Formula  Symmetry  Case  Functional  Peak thermoelectric power factor per relaxation time at 300 K [×10¹⁰ W/(m K² s)]  Peak thermoelectric power factor per relaxation time at 600 K [×10¹⁰ W/(m K² s)]  Peak thermoelectric power factor per relaxation time at 900 K [×10¹⁰ W/(m K² s)]
Bi2Ca2O7  Imma, No. 74  conduction electrons  HSE06 with spin–orbit coupling  2.2  6.2  11
Be2MgSe3  Cc, No. 9  conduction electrons  HSE06 with spin–orbit coupling  6.0  20  36